Within r2SCAN+rVV10, the reaction [C4H9S]* + Hf(NMe2)4 → NMe2* + [C4H9S]Hf(NMe2)3 (Hf(NMe2)4 = tetrakis(dimethylamido)hafnium) at a full inhibitor layer of butanethiol (bound by BuSH → C4H9S* + H*; 0.7 per nm²) on dried amorphous SiO2, with strained, exposed Si and 1.4 free OH per nm² (1.45 nm² cell) (remark: an unconfirmed saddle; one patch of a glass that a learned potential made; the slab has a lower form) is found to have a Hf–S distance between the reacting atoms in the transition state of 2.75 angstrom, a N–Si distance between the reacting atoms in the transition state of 2.83 angstrom, a Hf–N distance between the reacting atoms in the transition state of 2.16 angstrom and a S–Si distance between the reacting atoms in the transition state of 2.13 angstrom.